Computed values

HSE run on wurtzite GaN, vacancy–Mn complex (V_{Ga}–Mn_{Ga}), charge -2, spin 3/2, about Cs symmetry, nucleus: Ga with 4 N at 1.94 to 1.96 Å, 3.21 Å from the atom with the most spin, mean of 2 alike (remark: may be spin-contaminated) finished: ⁶⁹Ga nuclear quadrupole coupling eQV_zz/h = 4.58 MHz, quadrupole asymmetry parameter = 0.53, N↑ − N↓ in the atom's Voronoi cell = 0.003 electrons, N_s↑ − N_s↓ in the atom's PAW sphere = 0.001 electrons, p-projected spin magnetization within the atom's PAW sphere = 0.001 electrons
HSE run on β-Ga2O3, Mo atom occupying a Ga lattice site (Mo_{Ga}), charge 0, spin 3/2, on the Ga site with 6 O at a mean 2.00 Å, about Cs symmetry, nucleus: Ga with 4 O at 1.82 to 1.86 Å, 3.37 Å from the atom with the most spin, mean of 2 alike finished: ⁶⁹Ga nuclear quadrupole coupling eQV_zz/h = 14.4 MHz, quadrupole asymmetry parameter = 0.82, N↑ − N↓ in the atom's Voronoi cell = 0.005 electrons, N_s↑ − N_s↓ in the atom's PAW sphere = 0.003 electrons, p-projected spin magnetization within the atom's PAW sphere = 0.003 electrons, d-orbital spin population in the atom's PAW sphere = 0.001 electrons